Simulation summary

WC predicts that TaVW$_2$ (Pmmm, orthorhombic) (in the unit cell of TaTiW$_2$) has a calculated electronic band gap of 0.00 eV.
PBE0 gives LaTaO$_4$ (P2/c, monoclinic) (-1% uniaxial deformation along [001]) a calculated electronic band gap of 6.28 eV.